DFT results

| Formula | Symmetry | Case | Method | Result |
|---|---|---|---|---|
| Hg6TeS5 | P31m | - | PBEsol | shear modulus (Hill average) 14.81 GPa; Young's modulus (Hill average) 40.79 GPa; elastic constant C11 76.06 GPa; elastic constant C12 47.93 GPa; elastic constant C13 40.86 GPa; elastic constant C33 88.99 GPa |
| SrLi2O2 | I41/amd | - | MACE-MPA-0 (machine-learned potential) | shear modulus (Hill average) 36.28 GPa; Young's modulus (Hill average) 90.81 GPa; elastic constant C11 99.64 GPa; elastic constant C12 17.95 GPa; elastic constant C13 44.33 GPa; elastic constant C33 168.3 GPa |
| Cs2PdO2 | Immm | - | MACE-MPA-0 (machine-learned potential) | shear modulus (Hill average) 16.75 GPa; Young's modulus (Hill average) 45.37 GPa; Poisson's ratio (Hill average) 0.355; longitudinal speed of sound in a polycrystal 3.481 km/s; transverse speed of sound in a polycrystal 1.653 km/s; elastic Debye temperature 197.9 K |
| Zr2IrCo | R-3m | - | PET-OMat-S (machine-learned potential) | shear modulus (Hill average) 32.99 GPa; Young's modulus (Hill average) 92.82 GPa; Poisson's ratio (Hill average) 0.407; longitudinal speed of sound in a polycrystal 4.490 km/s; transverse speed of sound in a polycrystal 1.779 km/s; elastic Debye temperature 232.2 K |
| ordered Cd0.5Zn0.5S0.25Te0.75 | R3m | - | Stillinger-Weber (force field) | shear modulus (Hill average) 21.37 GPa; Young's modulus (Hill average) 56.33 GPa; elastic constant C11 78.46 GPa; elastic constant C12 37.96 GPa; elastic constant C13 35.22 GPa; elastic constant C33 90.77 GPa |
| CaAgF4 | I4/mcm | - | SevenNet-l3i5 (machine-learned potential) | shear modulus (Hill average) 26.49 GPa; Young's modulus (Hill average) 70.29 GPa; elastic constant C11 98.71 GPa; elastic constant C12 48.30 GPa; elastic constant C13 49.16 GPa; elastic constant C33 121.2 GPa |
| In3S4 | Cmmm | using the Sc3S4 cell parameters | PET-MAD-S 1.6 (machine-learned potential) | shear modulus (Hill average) 47.53 GPa; Young's modulus (Hill average) 122.2 GPa; Poisson's ratio (Hill average) 0.286; longitudinal speed of sound in a polycrystal 5.331 km/s; transverse speed of sound in a polycrystal 2.918 km/s; elastic Debye temperature 356.3 K |
| NiAs-type magnesium selenide | P63/mmc | - | PBEsol | shear modulus (Hill average) 35.42 GPa; Young's modulus (Hill average) 89.92 GPa; elastic constant C11 114.1 GPa; elastic constant C12 47.05 GPa; elastic constant C13 30.30 GPa |